{"formula": "La2BiO2", "sg": "I4/mmm, No. 139", "xc": "AM05", "density of states N(E) averaged over approximately E_F ± 0.4 eV [states/eV per atom]": 0.174}